NbV$_{5}$Ir$_{2}$ (P$\bar{4}$m2) | DFT-PBEsol | longitudinal sound speed in the polycrystalline material 6.163 km s⁻¹ | transverse acoustic velocity v$_{T}$ in polycrystalline form 3.348 km s⁻¹ | Θ$_{D}$ (elastic) 463.1 K
In$_{4}$AlP$_{2}$N$_{3}$ (Imm2) | PET-MAD-S 1.6 (machine-learned potential) | longitudinal sound speed in the polycrystalline material 5.529 km s⁻¹ | transverse acoustic velocity v$_{T}$ in polycrystalline form 2.901 km s⁻¹ | Θ$_{D}$ (elastic) 368.9 K
HfWCu$_{4}$ (F$\bar{4}$3m) | DFT-HSE06 (remark: doubtful) | longitudinal sound speed in the polycrystalline material 4.523 km s⁻¹ | transverse acoustic velocity v$_{T}$ in polycrystalline form 2.419 km s⁻¹ | Θ$_{D}$ (elastic) 332.9 K
YLu$_{3}$Zr$_{2}$P$_{6}$ (Amm2) | DFT-PBEsol (remark: doubtful: it relaxed to a cell whose proportions differ from the given one's by over 8%) | longitudinal sound speed in the polycrystalline material 5.541 km s⁻¹ | transverse acoustic velocity v$_{T}$ in polycrystalline form 3.316 km s⁻¹ | Θ$_{D}$ (elastic) 405.5 K
K$_{3}$Y$_{2}$LuTe$_{6}$ (C2/m) | DFT-PBEsol | longitudinal sound speed in the polycrystalline material 3.312 km s⁻¹ | transverse acoustic velocity v$_{T}$ in polycrystalline form 1.925 km s⁻¹ | Θ$_{D}$ (elastic) 196.5 K
Li$_{2}$Ni$_{4}$As$_{3}$P (Amm2) | DFT-PBEsol | longitudinal sound speed in the polycrystalline material 4.714 km s⁻¹ | transverse acoustic velocity v$_{T}$ in polycrystalline form 1.979 km s⁻¹ | Θ$_{D}$ (elastic) 274.1 K
HfAuCuAl (F$\bar{4}$3m) | MACE-MPA-0 (machine-learned potential) | longitudinal sound speed in the polycrystalline material 3.869 km s⁻¹ | transverse acoustic velocity v$_{T}$ in polycrystalline form 1.640 km s⁻¹ | Θ$_{D}$ (elastic) 216.8 K
antiperovskite Ti$_{3}$AlC | PET-OMAD-S (machine-learned potential) | longitudinal sound speed in the polycrystalline material 7.965 km s⁻¹ | transverse acoustic velocity v$_{T}$ in polycrystalline form 4.636 km s⁻¹ | Θ$_{D}$ (elastic) 632.5 K
ScRuNiAl (F$\bar{4}$3m) | PET-OMat-S (machine-learned potential) | longitudinal sound speed in the polycrystalline material 6.105 km s⁻¹ | transverse acoustic velocity v$_{T}$ in polycrystalline form 3.301 km s⁻¹ | Θ$_{D}$ (elastic) 450.7 K
GdNi$_{4}$Sn (Cmmm) | DFT-PBEsol | longitudinal sound speed in the polycrystalline material 4.970 km s⁻¹ | transverse acoustic velocity v$_{T}$ in polycrystalline form 2.615 km s⁻¹ | Θ$_{D}$ (elastic) 354.1 K
VRh (Pm$\bar{3}$m) | DFT-HSE06 (remark: doubtful: the cell is unstable against strain in DFT) | longitudinal sound speed in the polycrystalline material 5.751 km s⁻¹ | transverse acoustic velocity v$_{T}$ in polycrystalline form 3.082 km s⁻¹ | Θ$_{D}$ (elastic) 423.8 K
Mg$_{4}$Au$_{4}$GaHg$_{3}$ (P$\bar{4}$3m) | MACE-MPA-0 (machine-learned potential) | longitudinal sound speed in the polycrystalline material 2.474 km s⁻¹ | transverse acoustic velocity v$_{T}$ in polycrystalline form 0.694 km s⁻¹ | Θ$_{D}$ (elastic) 83.11 K